Simulation summary

PBEsol predicts that SnHfZrPb₃O₉ (Pm) (+1% strain along the [100] axis, no transverse cell relaxation) has a harmonic average of the effective mass of holes over crystal directions of 0.772 m0, an energy relative to the unstrained structure of 0.669 meV atom⁻¹ and a uniaxial tensile stress (negative in compression) of 1.934 GPa.
PBEsol gives InGa3P3Sb (Pmm2) a density of states within about 0.2 eV of the Fermi energy of 0.024 states/eV per atom.
PBEsol predicts that Sr₂NaSiCl (P4mm) (remark: without LO-TO splitting) has a highest phonon wavenumber at q = 0 (without LO–TO splitting) of 260 cm^-1.
PBE predicts that AlGa₂ScO₆ (R3) (remark: without LO-TO splitting) has a highest phonon wavenumber at q = 0 (without LO–TO splitting) of 656 cm^-1.